Simulation summary

* an extra Zn atom in amorphous WN, relaxed from the largest voids, mean over sites: RPBE on r2SCAN geometries (remark: not checked against measurements; a learned potential made the glass; the glass settled further at some sites) E_sol vs. bulk Zn 1.26 eV
* hafnium(III) nitride (space group No. 225), silicon replacing hafnium (Si_Hf): r2SCAN meta-GGA (remark: not checked against measurements) heat of solution of silicon (references: bulk Si and bulk Hf) 5.04 eV
* molybdenum hemicarbide (space group No. 60), cobalt interstitial (Coᵢ): r2SCAN meta-GGA (remark: not checked against measurements) impurity formation energy of Co with μ_Co = E_bulk(Co) 3.54 eV
* amorphous silicon oxycarbide with 9% C and no H (modelled as Si42C10O64), one CO2 molecule, at one cell's lowest site, centred 2.86 Å from the nearest atom of the undisturbed glass, closest contact C to O 2.86 Å: r2SCAN on r2SCAN+rVV10 geometries (remark: not checked against measurements; the glass is a bond-switching model; for the intact gas, which may also react with the glass) gas insertion energy E_ins (w.r.t. the free gas, negative for binding) -0.23 eV
* additional platinum atom in the amorphous TaN matrix, relaxed from the largest voids, mean over sites: r2SCAN meta-GGA (remark: not checked against measurements; a learned potential made the glass) E_sol vs. bulk Pt 0.58 eV
* nickel monoaluminide (space group No. 221), ruthenium replacing nickel (Ru_Ni): RPBE on r2SCAN geometries (remark: not checked against measurements) heat of solution of ruthenium (references: bulk Ru and bulk Ni) 0.00 eV
* an extra Zn atom in amorphous AlN, charge 0, mean over cells' lowest sites: r2SCAN+rVV10 on r2SCAN geometries (remark: not checked against measurements; a learned potential made the glass) E_sol vs. bulk Zn 1.32 eV, solution energy referenced to the isolated Zn atom -0.36 eV
* additional copper atom in the amorphous Al₃O₃N matrix, charge +1, Fermi level at mid-gap, mean over cells' lowest sites: r2SCAN meta-GGA (remark: not checked against measurements; a learned potential made the glass; the glass settled further in some cells) E_sol vs. bulk Cu 1.24 eV, solution energy referenced to the isolated Cu atom -2.66 eV